Calculations on Cs2Zn10P3Br13 (Cm) with r2SCAN+rVV10 yield a theoretical density of 4.28 g cm⁻³, a decomposition energy (negative if stable) of 7 meV per atom and an atomisation energy per atom of 2.70 eV/atom.
Calculations on orthorhombic Hg1 In1 Mo2 Ti4 (No. 47) with r²SCAN yield a theoretical density of 8.43 g cm⁻³, a decomposition energy (negative if stable) of 227 meV per atom and a density of states at the Fermi level of 1.08 per eV per atom.
With r²SCAN, we obtain for rhombohedral Ca2 H1 N1 (No. 166) a theoretical density of 2.48 g cm⁻³, a decomposition energy (negative if stable) of -49 meV per atom and an atomisation energy per atom of 3.77 eV/atom.
Calculations on tetragonal Ge2 Ho1 Pd2 (No. 139) with r²SCAN yield a theoretical density of 9.63 g cm⁻³, a decomposition energy (negative if stable) of -5 meV per atom and a density of states at the Fermi level of 0.47 per eV per atom.
With r2SCAN+rVV10, we obtain for rhombohedral ordered Ba0.5Sr0.5Cu2Ga (No. 166) a theoretical density of 6.05 g cm⁻³, a decomposition energy (negative if stable) of 5 meV per atom, an atomisation energy per atom of 3.60 eV/atom and a density of states at the Fermi level of 0.41 per eV per atom.
Calculations on rhombohedral Mo3 O12 Rb2 Ti1 (No. 155) with r²SCAN yield a theoretical density of 4.28 g cm⁻³, a decomposition energy (negative if stable) of 10 meV per atom and an atomisation energy per atom of 5.56 eV/atom.
Calculations on tetragonal Al3 La1 Zn1 (No. 107) with r²SCAN yield a theoretical density of 4.66 g cm⁻³, a decomposition energy (negative if stable) of -16 meV per atom, an atomisation energy per atom of 3.71 eV/atom and a density of states at the Fermi level of 0.27 per eV per atom.
Calculations on orthorhombic H1 In2 Na4 (No. 65) with r2SCAN+rVV10 yield a theoretical density of 3.27 g cm⁻³, a decomposition energy (negative if stable) of 44 meV per atom, an atomisation energy per atom of 1.92 eV/atom and a density of states at the Fermi level of 0.22 per eV per atom.
Calculations on trigonal Al3 Cu2 (No. 164) with r²SCAN yield a theoretical density of 4.75 g cm⁻³, a decomposition energy (negative if stable) of 30 meV per atom, an atomisation energy per atom of 3.90 eV/atom and a density of states at the Fermi level of 0.19 per eV per atom.
Calculations on tetragonal C1 Ca2 N3 Ni1 (No. 127) with r2SCAN+rVV10 yield a theoretical density of 3.38 g cm⁻³, a decomposition energy (negative if stable) of 271 meV per atom, an atomisation energy per atom of 5.16 eV/atom and a density of states at the Fermi level of 0.11 per eV per atom.
With r²SCAN, we obtain for monoclinic C1 Ca1 (No. 12) a theoretical density of 1.92 g cm⁻³, a decomposition energy (negative if stable) of 116 meV per atom, an atomisation energy per atom of 4.97 eV/atom and a density of states at the Fermi level of 0.49 per eV per atom.
Calculations on hexagonal Cu1 Sc1 Sn1 (No. 186) with r²SCAN yield a theoretical density of 6.59 g cm⁻³, a decomposition energy (negative if stable) of 18 meV per atom and a density of states at the Fermi level of 0.15 per eV per atom.
With r²SCAN, we obtain for trigonal F1 O2 Ta1 (No. 152) a theoretical density of 6.44 g cm⁻³, a decomposition energy (negative if stable) of -41 meV per atom and an atomisation energy per atom of 6.91 eV/atom.
With r2SCAN+D4, we obtain for monoclinic Cd2 O5 S1 (No. 12) a theoretical density of 4.66 g cm⁻³ and a decomposition energy (negative if stable) of 52 meV per atom.
With r²SCAN, we obtain for hexagonal Li1 Mo1 N2 (No. 194) a theoretical density of 5.72 g cm⁻³, an atomisation energy per atom of 4.84 eV/atom and a density of states at the Fermi level of 0.626 per eV per atom.
With r²SCAN, we obtain for rhombohedral Ac3 Cu2 Se2 (No. 166) a theoretical density of 8.08 g cm⁻³, an atomisation energy per atom of 4.65 eV/atom and a density of states at the Fermi level of 0.726 per eV per atom.
Calculations on triclinic Ge1 H2 K3 N1 O3 (No. 2) with r²SCAN yield a theoretical density of 2.86 g cm⁻³, a decomposition energy (negative if stable) of -16 meV per atom and an atomisation energy per atom of 3.80 eV/atom.
With r2SCAN+rVV10, we obtain for orthorhombic Cd1 K1 Sb1 (No. 62) a theoretical density of 5.09 g cm⁻³, a decomposition energy (negative if stable) of -82 meV per atom and an atomisation energy per atom of 2.20 eV/atom.
Calculations on monoclinic Ir1 Li1 O8 S2 (No. 12) with r²SCAN yield a theoretical density of 4.86 g cm⁻³, a decomposition energy (negative if stable) of 6 meV per atom and an atomisation energy per atom of 4.49 eV/atom.
Calculations on Li2CaCeF8 (I-4) with r2SCAN+rVV10 yield a theoretical density of 3.96 g cm⁻³, a decomposition energy (negative if stable) of -17 meV per atom and an atomisation energy per atom of 5.24 eV/atom.
With r²SCAN, we obtain for CsCu4S3 (P4/mmm) a theoretical density of 5.31 g cm⁻³, a decomposition energy (negative if stable) of 9 meV per atom, an atomisation energy per atom of 3.67 eV/atom and a density of states at the Fermi level of 0.49 per eV per atom.
With r²SCAN, we obtain for orthorhombic S2 Si1 (No. 33) a theoretical density of 2.30 g cm⁻³, a decomposition energy (negative if stable) of 49 meV per atom and an atomisation energy per atom of 4.24 eV/atom. In experiments on S2 Si1 (Ibam), the cohesive energy is 4.21 eV per atom (heats of formation). In experiments on S2 Si1 (orthorhombic, Ibam), the density is 2.02 g/cm³.
Calculations on triclinic Hf1 I1 Te1 (No. 2) with r2SCAN+rVV10 yield a theoretical density of 7.51 g cm⁻³, an atomisation energy per atom of 4.44 eV/atom and a density of states at the Fermi level of 0.508 per eV per atom.
With r²SCAN, we obtain for monoclinic Al3 Hf5 Ni5 Sb2 (No. 5) a theoretical density of 9.41 g cm⁻³, a decomposition energy (negative if stable) of 52 meV per atom, an atomisation energy per atom of 5.38 eV/atom and a density of states at the Fermi level of 0.85 per eV per atom.
With r2SCAN+rVV10, we obtain for Zr(CN2)2 (C2/m) a theoretical density of 3.19 g cm⁻³, a decomposition energy (negative if stable) of 143 meV per atom and an atomisation energy per atom of 6.33 eV/atom.
Calculations on rhombohedral Ba1 Lu1 Te2 (No. 166) with r2SCAN+rVV10 yield a theoretical density of 7.03 g cm⁻³, a decomposition energy (negative if stable) of 38 meV per atom, an atomisation energy per atom of 4.65 eV/atom and a density of states at the Fermi level of 0.43 per eV per atom.
With r²SCAN, we obtain for rhombohedral Br1 O3 Rb1 (No. 160) a theoretical density of 3.94 g cm⁻³, a decomposition energy (negative if stable) of 134 meV per atom and an atomisation energy per atom of 2.80 eV/atom.
With r²SCAN, we obtain for ThBiSb (P4/nmm) a theoretical density of 9.99 g cm⁻³, a decomposition energy (negative if stable) of -11 meV per atom, an atomisation energy per atom of 4.42 eV/atom and a density of states at the Fermi level of 0.33 per eV per atom.
With r²SCAN, we obtain for rhombohedral C1 Li3 (No. 166) a theoretical density of 1.15 g cm⁻³, an atomisation energy per atom of 3.00 eV/atom and a density of states at the Fermi level of 0.22 per eV per atom.
Calculations on trigonal Mo6 P8 Si1 (No. 157) with r²SCAN yield a theoretical density of 6.05 g cm⁻³, an atomisation energy per atom of 4.94 eV/atom and a density of states at the Fermi level of 0.126 per eV per atom.
With r2SCAN+rVV10, we obtain for tetragonal Na1 Te4 Tl3 (No. 97) a theoretical density of 7.44 g cm⁻³, a decomposition energy (negative if stable) of 40 meV per atom and an atomisation energy per atom of 2.67 eV/atom.
Calculations on trigonal K2 Li2 P4 Th3 (No. 156) with r2SCAN+rVV10 yield a theoretical density of 5.00 g cm⁻³, a decomposition energy (negative if stable) of 53 meV per atom, an atomisation energy per atom of 4.62 eV/atom and a density of states at the Fermi level of 0.52 per eV per atom.